Task: estimate the optB88-vdW//rev-vdW-DF2 result for the elementary step *Al(CH₃)₃F + *MoOF₃ → *Al(CH₃)₂F + *MoO(CH₃)F₃ on the Mo(110) surface (remark: the same calculation in rev-vdW-DF2 missed its lab check; a lower minimum lies just before the saddle; only an estimate, as no saddle converged; further bonds break past the saddle).
Answer: E_act vs. separately adsorbed reactants 0.49 eV

Task: estimate the r2SCAN+rVV10//rev-vdW-DF2 result for the reaction Ru(dmpd)* + H* → Ru* + Hdmpd* on Ru(10-15) (Hdmpd: 2,4-dimethyl-1,3-pentadiene, dmpd: 2,4-dimethylpentadienyl) (remark: the same calculation in rev-vdW-DF2 missed its lab check; the saddle is only one stage's, and another may be higher; DFT didn't follow the whole path).
Answer: E_act vs. separately adsorbed reactants 1.33 eV